| Crystal | System | Method | Remark | log10 of the uptake rate ratio of W(110) to Si3N4 at 150 °C | log10 of the uptake rate ratio of W(110) to Si3N4 at 250 °C | log10 of the uptake rate ratio of W(110) to Si3N4 at 350 °C |
|---|---|---|---|---|---|---|
| bare W(110) surface versus an amorphous Si3N4 surface with 4.3 NH2 per nm² and 4.3 NH per nm² | initial uptake of tetrakis(ethylmethylamido)hafnium after the inhibitor acetic acid (100 Pa; a layer with a one-molecule gap in each cell wherever it stays), precursor at 10 Pa | transition-state theory on rev-vdW-DF2//r2SCAN+rVV10 (no better than guessing on published processes) | this method missed its lab check on sticking probabilities; first steps on ideal surfaces, not a film's selectivity; one patch of a glass that a learned potential made; the slab has a lower form; this approach missed its lab check on selectivity; uptake on Si3N4 may be too low; uptake on W(110) is rough | -14.7 | -12.4 | -10.9 |